Relaxed structures from a DFT study of CHOH adsorbed on Ru(10-15) precovered with 1.2 dmpd per nm²

They can include metastable forms and reference structures, such as a clean host or a free molecule. Learned potentials proposed many of the starting structures, and made any amorphous part.

A slab (C15H24ORu100), relaxed in rev-vdW-DF2 with the first 50 atoms held:
140
Lattice="14.2115 0 0 -6.4626 11.9131 0 0 0 25" pbc="T T F"
Ru 7.378 0.919 6
Ru 6.086 3.301 6
Ru 4.793 5.684 6
Ru 3.501 8.067 6
Ru 2.208 10.449 6
Ru 0.273 0.148 6.134
Ru -1.02 2.53 6.134
Ru -2.312 4.913 6.134
Ru -3.605 7.296 6.134
Ru -4.897 9.678 6.134
Ru 4.793 1.058 6.803
Ru 3.501 3.441 6.803
Ru 2.208 5.824 6.803
Ru 0.916 8.206 6.803
Ru -0.377 10.589 6.803
Ru 11.899 0.287 6.937
Ru 10.607 2.67 6.937
Ru 9.314 5.053 6.937
Ru 8.022 7.435 6.937
Ru 6.729 9.818 6.937
Ru 2.208 1.198 7.607
Ru 0.916 3.581 7.607
Ru -0.377 5.963 7.607
Ru -1.669 8.346 7.607
Ru -2.962 10.729 7.607
Ru 9.314 0.427 7.741
Ru 8.022 2.81 7.741
Ru 6.729 5.192 7.741
Ru 5.437 7.575 7.741
Ru 4.144 9.957 7.741
Ru -0.377 1.338 8.411
Ru -1.669 3.72 8.411
Ru -2.962 6.103 8.411
Ru -4.254 8.485 8.411
Ru -5.547 10.868 8.411
Ru 6.729 0.567 8.544
Ru 5.437 2.949 8.544
Ru 4.144 5.332 8.544
Ru 2.852 7.714 8.544
Ru 1.559 10.097 8.544
Ru 11.25 1.477 9.214
Ru 9.957 3.86 9.214
Ru 8.665 6.242 9.214
Ru 7.372 8.625 9.214
Ru 6.08 11.008 9.214
Ru 4.144 0.706 9.348
Ru 2.852 3.089 9.348
Ru 1.559 5.471 9.348
Ru 0.267 7.854 9.348
Ru -1.026 10.237 9.348
Ru 8.67 1.624 10.019
Ru 7.383 4.006 10.015
Ru 6.092 6.388 10.021
Ru 4.788 8.763 10.021
Ru 3.504 11.154 10.021
Ru 1.564 0.844 10.113
Ru 0.274 3.231 10.121
Ru -1.026 5.612 10.118
Ru -2.312 7.997 10.119
Ru -3.61 10.377 10.115
Ru 6.079 1.764 10.785
Ru 4.782 4.155 10.789
Ru 3.491 6.516 10.798
Ru 2.201 8.91 10.771
Ru 0.911 11.284 10.777
Ru 13.177 0.985 10.938
Ru 11.879 3.362 10.949
Ru 10.593 5.744 10.95
Ru 9.303 8.124 10.939
Ru 8.007 10.513 10.93
Ru 3.47 1.888 11.647
Ru 2.184 4.277 11.631
Ru 0.876 6.641 11.62
Ru -0.389 9.031 11.638
Ru -1.703 11.412 11.616
Ru 10.573 1.11 11.735
Ru 9.286 3.5 11.745
Ru 7.99 5.878 11.739
Ru 6.689 8.26 11.721
Ru 5.401 10.634 11.717
Ru 0.893 2.035 12.32
Ru -0.426 4.389 12.344
Ru -1.72 6.783 12.342
Ru -2.973 9.176 12.317
Ru -4.256 11.57 12.32
Ru 7.992 1.253 12.456
Ru 6.672 3.632 12.476
Ru 5.411 6.027 12.468
Ru 4.094 8.377 12.483
Ru 2.825 10.794 12.456
Ru 12.58 2.191 13.113
Ru 11.3 4.589 13.092
Ru 9.997 6.972 13.117
Ru 8.736 9.342 13.135
Ru 7.424 11.762 13.14
Ru 5.45 1.463 13.254
Ru 4.226 3.724 13.285
Ru 2.851 6.243 13.315
Ru 1.599 8.563 13.314
Ru 0.267 10.974 13.299
H 1.572 3.975 14.565
C 3.306 4.811 14.731
C 12.864 0.49 14.981
C 8.753 8.116 14.968
C 5.909 0.085 15.101
H 7.753 7.685 15.08
H 6.841 9.859 15.143
C 7.803 10.386 15.145
H 5.505 11.781 15.078
H 9.306 0.063 15.285
H 1.981 0.757 15.334
H 12.705 1.534 15.332
O 2.17 4.254 15.305
H 9.559 7.428 15.313
C 1.53 7.601 15.277
C 8.966 9.523 15.267
C 0.737 9.932 15.327
C 7.703 11.831 15.28
H 5.849 1.167 15.386
H 0.492 7.258 15.352
C 1.848 8.997 15.434
H -0.25 9.464 15.439
H 3.685 10.193 15.419
H -3.55 10.886 15.381
H -1.46 11.449 15.377
C 0.738 11.374 15.363
H 8.151 1.385 15.474
H 3.986 5.127 15.546
H -3.16 9.176 15.632
H 2.255 6.882 15.671
C 8.359 0.342 15.762
H 0.696 1.856 15.836
C -3.913 9.954 15.829
C 1.024 0.808 15.87
H 3.89 8.497 15.864
C 3.217 9.362 15.961
H 8.502 0.312 16.858
H 1.206 0.542 16.926
H -3.983 10.101 16.922
H 3.157 9.636 17.029

A slab (C15H24ORu100), relaxed in rev-vdW-DF2 with the first 50 atoms held:
140
Lattice="14.2115 0 0 -6.4626 11.9131 0 0 0 25" pbc="T T F"
Ru 7.378 0.919 6
Ru 6.086 3.301 6
Ru 4.793 5.684 6
Ru 3.501 8.067 6
Ru 2.208 10.449 6
Ru 0.273 0.148 6.134
Ru -1.02 2.53 6.134
Ru -2.312 4.913 6.134
Ru -3.605 7.296 6.134
Ru -4.897 9.678 6.134
Ru 4.793 1.058 6.803
Ru 3.501 3.441 6.803
Ru 2.208 5.824 6.803
Ru 0.916 8.206 6.803
Ru -0.377 10.589 6.803
Ru 11.899 0.287 6.937
Ru 10.607 2.67 6.937
Ru 9.314 5.053 6.937
Ru 8.022 7.435 6.937
Ru 6.729 9.818 6.937
Ru 2.208 1.198 7.607
Ru 0.916 3.581 7.607
Ru -0.377 5.963 7.607
Ru -1.669 8.346 7.607
Ru -2.962 10.729 7.607
Ru 9.314 0.427 7.741
Ru 8.022 2.81 7.741
Ru 6.729 5.192 7.741
Ru 5.437 7.575 7.741
Ru 4.144 9.957 7.741
Ru -0.377 1.338 8.411
Ru -1.669 3.72 8.411
Ru -2.962 6.103 8.411
Ru -4.254 8.485 8.411
Ru -5.547 10.868 8.411
Ru 6.729 0.567 8.544
Ru 5.437 2.949 8.544
Ru 4.144 5.332 8.544
Ru 2.852 7.714 8.544
Ru 1.559 10.097 8.544
Ru 11.25 1.477 9.214
Ru 9.957 3.86 9.214
Ru 8.665 6.242 9.214
Ru 7.372 8.625 9.214
Ru 6.08 11.008 9.214
Ru 4.144 0.706 9.348
Ru 2.852 3.089 9.348
Ru 1.559 5.471 9.348
Ru 0.267 7.854 9.348
Ru -1.026 10.237 9.348
Ru 8.671 1.623 10.025
Ru 7.385 4.004 10.021
Ru 6.084 6.384 10.01
Ru 4.794 8.767 10.018
Ru 3.505 11.153 10.021
Ru 1.566 0.85 10.122
Ru 0.269 3.23 10.118
Ru -1.024 5.611 10.115
Ru -2.312 7.996 10.118
Ru -3.608 10.372 10.115
Ru 6.069 1.762 10.803
Ru 4.795 4.132 10.786
Ru 3.499 6.518 10.786
Ru 2.201 8.906 10.778
Ru 0.912 11.285 10.771
Ru 13.174 0.979 10.948
Ru 11.884 3.36 10.947
Ru 10.596 5.742 10.939
Ru 9.302 8.132 10.931
Ru 8.006 10.513 10.936
Ru 3.481 1.886 11.631
Ru 2.181 4.263 11.647
Ru 0.881 6.642 11.619
Ru -0.392 9.045 11.638
Ru -1.711 11.413 11.619
Ru 10.574 1.112 11.746
Ru 9.279 3.494 11.742
Ru 7.986 5.88 11.719
Ru 6.701 8.252 11.714
Ru 5.404 10.637 11.735
Ru 0.867 2.01 12.344
Ru -0.43 4.398 12.342
Ru -1.679 6.794 12.317
Ru -2.959 9.188 12.322
Ru -4.283 11.565 12.322
Ru 7.964 1.257 12.476
Ru 6.709 3.635 12.468
Ru 5.388 5.999 12.481
Ru 4.115 8.395 12.457
Ru 2.835 10.777 12.455
Ru 12.587 2.202 13.09
Ru 11.293 4.592 13.115
Ru 10.031 6.962 13.138
Ru 8.713 9.379 13.138
Ru 7.405 11.719 13.111
Ru 2.905 6.152 13.249
Ru 5.499 1.364 13.32
Ru 4.135 3.888 13.283
Ru 1.597 8.527 13.3
Ru 0.306 10.961 13.322
H 2.86 1.575 14.561
C 4.531 2.528 14.731
C 10.097 5.75 14.983
H 6.752 9.332 15.025
C 7.637 9.975 14.962
H 9.108 5.297 15.117
C 1.93 7.266 15.094
H 8.143 7.438 15.135
C 9.089 7.994 15.144
H 2.994 11.742 15.226
O 3.454 1.863 15.3
H 10.925 5.088 15.325
H 0.946 6.845 15.333
C 10.276 7.165 15.265
H -2.263 8.565 15.323
C 8.944 9.434 15.284
C 1.025 9.529 15.332
H 3.928 10.01 15.343
H 7.442 11.012 15.315
C -0.379 11.553 15.314
H 2.76 6.571 15.384
C 2.188 8.673 15.369
H -3.275 10.325 15.357
C 0.941 10.981 15.403
H 5.172 2.91 15.548
H 4.293 8.287 15.512
H 0.067 9.016 15.481
H -1.258 10.932 15.513
H -1.84 6.871 15.621
H 5.977 0.669 15.674
H 8.247 1.02 15.7
C -2.607 7.64 15.804
C 3.579 9.076 15.796
C 2.082 11.881 15.821
C -4.231 10.346 15.896
H -4.586 11.385 15.874
H -2.669 7.817 16.892
H 3.617 9.191 16.895
H -4.041 10.07 16.948
H 2.334 11.713 16.883

A slab (C15H24ORu100), relaxed in rev-vdW-DF2 with the first 50 atoms held:
140
Lattice="14.2115 0 0 -6.4626 11.9131 0 0 0 25" pbc="T T F"
Ru 7.378 0.919 6
Ru 6.086 3.301 6
Ru 4.793 5.684 6
Ru 3.501 8.067 6
Ru 2.208 10.449 6
Ru 0.273 0.148 6.134
Ru -1.02 2.53 6.134
Ru -2.312 4.913 6.134
Ru -3.605 7.296 6.134
Ru -4.897 9.678 6.134
Ru 4.793 1.058 6.803
Ru 3.501 3.441 6.803
Ru 2.208 5.824 6.803
Ru 0.916 8.206 6.803
Ru -0.377 10.589 6.803
Ru 11.899 0.287 6.937
Ru 10.607 2.67 6.937
Ru 9.314 5.053 6.937
Ru 8.022 7.435 6.937
Ru 6.729 9.818 6.937
Ru 2.208 1.198 7.607
Ru 0.916 3.581 7.607
Ru -0.377 5.963 7.607
Ru -1.669 8.346 7.607
Ru -2.962 10.729 7.607
Ru 9.314 0.427 7.741
Ru 8.022 2.81 7.741
Ru 6.729 5.192 7.741
Ru 5.437 7.575 7.741
Ru 4.144 9.957 7.741
Ru -0.377 1.338 8.411
Ru -1.669 3.72 8.411
Ru -2.962 6.103 8.411
Ru -4.254 8.485 8.411
Ru -5.547 10.868 8.411
Ru 6.729 0.567 8.544
Ru 5.437 2.949 8.544
Ru 4.144 5.332 8.544
Ru 2.852 7.714 8.544
Ru 1.559 10.097 8.544
Ru 11.25 1.477 9.214
Ru 9.957 3.86 9.214
Ru 8.665 6.242 9.214
Ru 7.372 8.625 9.214
Ru 6.08 11.008 9.214
Ru 4.144 0.706 9.348
Ru 2.852 3.089 9.348
Ru 1.559 5.471 9.348
Ru 0.267 7.854 9.348
Ru -1.026 10.237 9.348
Ru 8.671 1.624 10.019
Ru 7.381 4.004 10.013
Ru 6.087 6.387 10.019
Ru 4.792 8.766 10.024
Ru 3.505 11.155 10.021
Ru 1.563 0.846 10.115
Ru 0.274 3.23 10.125
Ru -1.025 5.612 10.116
Ru -2.313 7.997 10.118
Ru -3.608 10.374 10.115
Ru 6.077 1.765 10.787
Ru 4.781 4.153 10.788
Ru 3.491 6.513 10.8
Ru 2.2 8.908 10.772
Ru 0.91 11.286 10.777
Ru 13.173 0.981 10.948
Ru 11.881 3.361 10.948
Ru 10.599 5.745 10.937
Ru 9.298 8.128 10.933
Ru 8.007 10.517 10.937
Ru 2.187 4.276 11.628
Ru 0.876 6.639 11.622
Ru -0.387 9.034 11.637
Ru -1.704 11.415 11.617
Ru 10.575 1.113 11.748
Ru 3.467 1.889 11.651
Ru 9.282 3.5 11.732
Ru 7.986 5.88 11.719
Ru 6.694 8.252 11.722
Ru 5.402 10.638 11.734
Ru 0.866 2.011 12.344
Ru -0.429 4.395 12.345
Ru -1.685 6.792 12.32
Ru -2.956 9.192 12.319
Ru -4.279 11.563 12.32
Ru 7.99 1.259 12.455
Ru 6.672 3.63 12.478
Ru 5.412 6.027 12.47
Ru 4.095 8.374 12.48
Ru 2.828 10.791 12.454
Ru 12.584 2.202 13.091
Ru 11.288 4.589 13.113
Ru 10.031 6.959 13.139
Ru 8.718 9.379 13.137
Ru 7.409 11.723 13.111
Ru 5.452 1.464 13.254
Ru 4.226 3.726 13.284
Ru 2.849 6.243 13.317
Ru 1.601 8.566 13.319
Ru 0.268 10.976 13.301
H 1.579 3.939 14.602
C 3.305 4.808 14.734
C 10.029 5.739 14.973
C 7.696 10.035 14.976
C 5.931 0.097 15.104
H 9.025 5.317 15.078
H 8.131 7.488 15.144
C 9.094 8.012 15.146
H 6.795 9.422 15.084
H 9.336 0.104 15.272
O 2.177 4.259 15.324
H 10.828 5.043 15.318
C 10.253 7.143 15.272
C 1.599 7.636 15.296
H -2.199 8.437 15.332
C 8.995 9.457 15.271
C 0.784 9.958 15.333
H -3.164 10.184 15.346
H 3.742 10.244 15.34
H 7.549 11.084 15.322
H 5.867 1.183 15.376
H 8.168 1.42 15.424
H 0.568 7.284 15.415
C 1.908 9.037 15.422
C 0.769 11.401 15.354
H -1.434 11.464 15.4
H 3.989 5.136 15.54
H -0.193 9.481 15.481
C 8.383 0.385 15.735
H -1.901 6.738 15.724
H 2.345 6.931 15.679
H -4.4 11.401 15.686
C -2.622 7.561 15.841
H 3.963 8.559 15.814
C -4.133 10.345 15.835
C 3.288 9.423 15.908
H 8.519 0.382 16.832
H -2.711 7.793 16.917
H -4.008 10.165 16.918
H 3.25 9.718 16.972
